Zr₃Hf₃S₂Se₁₀ (Cm) was studied in HSE06+D3, where its average distance between Zr and its 6 nearest neighbours equals 2.660 Å and its average distance between Hf and its 6 nearest neighbours equals 2.640 Å.